Simulation summary

## CaAu$_2$GaAl [P4/nmm, no. 129], (100) surface, 8.6 Å film
HSE06 results
remark: doubtful: it includes the strain energy of another functional's geometry
surface energy per unit area: 0.94 J/m²

## SrSnF$_6$ [Fm$\bar{3}$m, no. 225], (001) surface, 13.1 Å film
LDA results
remark: doubtful: it includes the strain energy of another functional's geometry
surface energy per unit area: 0.34 J/m²

## Sc$_3$HfC$_2$Sb$_2$ [P3m1, no. 156], (11$\bar{2}$0) surface, 8.4 Å film
r²SCAN results
surface energy per unit area: 1.51 J/m²

## MoPt$_2$Ag [P4/mmm, no. 123], (110) surface, 7.9 Å film
PET-MAD-S 1.6 (machine-learned potential) results
surface energy per unit area: 2.09 J/m²

## Ca5Pt2 [C2/c], (001) surface, 3.7 Å film
SevenNet-l3i5 (machine-learned potential) results
surface energy per unit area: 0.47 J/m²

## ordered Sr$_{2.5}$Ca$_{0.5}$Zn$_2$ [P4/mmm, no. 123], (110) surface, 8.2 Å film
LDA results
surface energy per unit area: 0.85 J/m²

## LaY$_2$RhPd$_2$Sn$_3$ [Amm2, no. 38], (010) surface, 19.4 Å film
PET-OMat-S (machine-learned potential) results
surface energy per unit area: 1.07 J/m²

## CuCdGaS$_3$ [Cm, no. 8], (010) surface, 3.8 Å film
HSE06 results
surface energy per unit area: 0.29 J/m²

## HfZrSn [Pnma, no. 62], (100) surface, 11.7 Å film
HISS+SOC results
remark: doubtful: it includes the strain energy of another functional's geometry
surface energy per unit area: 1.85 J/m²

## Cu$_5$Si [P$\bar{6}$2m, no. 189], (10$\bar{1}$0) surface, 7.6 Å film
HSE12s results
remark: doubtful: it includes the strain energy of another functional's geometry
surface energy per unit area: 1.26 J/m²

## NbZnGa [P4/nmm], (100) surface, 9.2 Å film
r2SCAN+SOC results
surface energy per unit area: 2.08 J/m²

## Zr$_2$ZnIn [I4/mmm, no. 139], (100) surface, 8.7 Å film
PBEsol results
surface energy per unit area: 1.58 J/m²

## W$_4$B$_3$ [C2/m, no. 12], (010) surface, 7.7 Å film
r²SCAN results
surface energy per unit area: 3.62 J/m²

## NaCuF$_3$ [Pnma, no. 62], (100) surface, 11.1 Å film
r2SCAN+D3(BJ) results
remark: doubtful: it includes the strain energy of another functional's geometry
surface energy per unit area: 0.52 J/m²

## BaIn [Cmcm], (001) surface, 11.0 Å film
r²SCAN results
surface energy per unit area: 0.50 J/m²

## ScMo5 [C2/m], (100) surface, 4.8 Å film
r²SCAN results
surface energy per unit area: 3.41 J/m²

## α-PbO2 [Pbcn], (010) surface, 14.8 Å film
PBEsol results
surface energy per unit area: 0.98 J/m²

## Zn$_2$CdO$_3$ [Cmc2$_1$, no. 36], (110) surface, 10.1 Å film
PBEsol+D3 results
surface energy per unit area: 1.43 J/m²

## Pd7In [I4/mmm], (100) surface, 5.9 Å film
MACE-MPA-0 (machine-learned potential) results
surface energy per unit area: 1.47 J/m²

## Ta$_5$Rh [P4/mmm, no. 123], (110) surface, 6.9 Å film
r²SCAN results
surface energy per unit area: 2.70 J/m²

## YAsTe [Pnma, no. 62], (001) surface, 4.0 Å film
LDA results
remark: doubtful: it includes the strain energy of another functional's geometry
surface energy per unit area: 0.74 J/m²

## KIrF6 [R-3m], (11-20) surface, 15.2 Å film
mBEEF results
remark: doubtful: it includes the strain energy of another functional's geometry
surface energy per unit area: 0.17 J/m²

## SrCaNiZn [R3m], (11-20) surface, 4.2 Å film
AM05 results
surface energy per unit area: 0.93 J/m²

## MgHg$_2$ZnTe$_4$ [R3m, no. 160], (11$\bar{2}$0) surface, 4.5 Å film
HSE06 results
surface energy per unit area: 0.15 J/m²